DFT results

Q: What does rev-vdW-DF2 give for the band of the antisymmetric W-C stretch of C bonded to O and three W (one mode per cell) at the reacting site after the step Ru(dmbd)(CO)3 → Ru(dmbd)(CO)2* + CO* (dmbd = 2,3-dimethylbutadiene) on W(110) with no preadsorbed species (lateral cell size 1.1 nm²) (remark: not checked against measurements; the product may have lower forms)?
A: The per-cell infrared absorption intensity for light polarized normal to the surface is 0.5 km/mol.

Task: estimate the PBEsol result for the band of the O-H stretch of weakly hydrogen-bonded OH bonded to Si (the lower in wavenumber of 2 such; 2 modes per cell) at the reacting site before the step O-H* + HfCp2Me2 → O-Hf(C5H5)2Me* + CH4 on α-cristobalite SiO$_2$(101) slab bearing 4.9 single silanols (≡Si-OH) per square nanometer of surface (lateral cell size 1.6 nm²) (remark: not checked against measurements).
Answer: per-cell infrared absorption intensity for light polarized normal to the surface 28 km/mol

Q: What does r²SCAN+rVV10 give for the band of the Ge-H stretch of GeH bonded to three Si (one mode per cell) at the reacting site after the step AsH3(g) → AsH2* + H* (at the two atoms of one dimer (bare Si and bare Ge)) on clean, 2×1-reconstructed (001) face of silicon (lateral cell size 2.4 nm²) (remark: not checked against measurements; the product may have lower forms)?
A: The per-cell infrared absorption intensity for light polarized normal to the surface is 18 km/mol.

Q: What does PBEsol give for the band of the bend of OH bonded to Ga and In (the higher in wavenumber of 2 such; one mode per cell) at the reacting site before the step O-ZrCl3* + H2O → O-ZrCl2(OH)* + HCl (earlier: ZrCl4 binds at O-H and loses Cl as HCl) on amorphous InGaZnO4 with 6.9 OH per nm² (1.2 nm² cell) (remark: not checked against measurements; one small patch, and a learned potential made the glass; other bonds also changed, which the equation doesn't show)?
A: The per-cell infrared absorption intensity for light polarized normal to the surface is 14 km/mol.

Task: estimate the HSE06-D3(BJ) result for the band of the antisymmetric Al-N stretch of NH bonded to three Al (one mode per cell) at the reacting site after the step O-H* + HfCl4 → O-HfCl3* + HCl on AlN(10-10), with one OH on each top Al and one H on each top N (0.9 nm² cell) (remark: not checked against measurements; this method's intensities are noisy here, and weak ones by twofold or more; the product may have lower forms).
Answer: per-cell infrared absorption intensity for light polarized normal to the surface 0.1 km/mol

Q: What does r²SCAN+rVV10 give for the band of the Si-N stretch of NH2 bonded to Hf and Si (4 modes per cell) at the reacting site after the step N-HfCl3* + N2H4 → N-HfCl2(NHNH2)* + HCl (earlier: HfCl4 binds at N-H and loses Cl as HCl) on β-phase Si$_3$N$_4$ (0001) surface with areal densities of 6.0 NH$_2$/nm² and 6.0 NH/nm² (lateral cell size 1.5 nm²) (remark: not checked against measurements; the product may have lower forms)?
A: The per-cell infrared absorption intensity for light polarized normal to the surface is 170 km/mol.

Task: estimate the rev-vdW-DF2 result for the band of the skeletal bend at C bonded to two C, Mo and N (mixed with the skeletal bend at CH bonded to two C and two Mo; the 2nd highest in wavenumber of 3 such; one mode per cell) at the reacting site after the step aniline → NHPh* + H* (aniline dissociates at a bond to H) on Mo(110) with no preadsorbed species (lateral cell size 1.1 nm²) (remark: not checked against measurements; the product may have lower forms).
Answer: per-cell infrared absorption intensity for light polarized normal to the surface 0.2 km/mol

Task: estimate the r²SCAN+rVV10 result for the band of the skeletal bend at Si bonded to three F and Ir (the lower in wavenumber of 2 such; 2 modes per cell) at the reacting site before the step F* + SiF3* → SiF4 (earlier: SiF4 dissociates at its bond to F) on Ir(111) with no preadsorbed species (lateral cell size 1.0 nm²) (remark: not checked against measurements).
Answer: per-cell infrared absorption intensity for light polarized normal to the surface 0.0 km/mol

Task: estimate the PBEsol result for the band of the umbrella of CH3 bonded to Al (one mode per cell) at the reacting site after the step AlMe3 → AlMe2* + Me* on Rh(111) with no preadsorbed species (lateral cell size 1.0 nm²) (remark: not checked against measurements; the product may have lower forms).
Answer: per-cell infrared absorption intensity for light polarized normal to the surface 8.9 km/mol

Q: What does r²SCAN+rVV10 give for the band of the Hf-O stretch of OH bonded to Hf (mixed with the torsion of OH bonded to Hf; 3 modes per cell) at the reacting site before the step O-H* + HfI4 → O-HfI3* + HI on hydroxylated monoclinic HfO$_2$(-111) slab carrying 2.3 bridging and 2.3 terminal OH groups per square nanometer (lateral cell size 1.3 nm²) (remark: not checked against measurements; less sure, as it couples to atoms that were held)?
A: The per-cell infrared absorption intensity for light polarized normal to the surface is 110 km/mol.

Task: estimate the r²SCAN+rVV10 result for the band of the skeletal bend at C bonded to O and Ru (mixed with the skeletal bend at Ru bonded to C and 9 Ru; 4 modes per cell) at the reacting site after the step W(CO)5* → W(CO)4* + CO* (earlier: W(CO)6 dissociates at its bond to CO) on bare Ru(0001) (1.0 nm² cell) (remark: not checked against measurements; the product may have lower forms).
Answer: per-cell infrared absorption intensity for light polarized normal to the surface 4.0 km/mol